Simulation summary

VTi2 (P-3m1, No. 164) / r2SCAN+D4 / G: 40 GPa / modulus of elasticity in tension: 107 GPa
TaO2 (P21/c, No. 14), without spin polarization / r²SCAN / formation energy: -2.9 eV/atom
HfSr3O5 (Pmc21, No. 26) / r²SCAN / calculated band-gap energy: 3.6 eV
Ca3Si4 (P63/m, No. 176) / r²SCAN / bulk elastic modulus: 61 GPa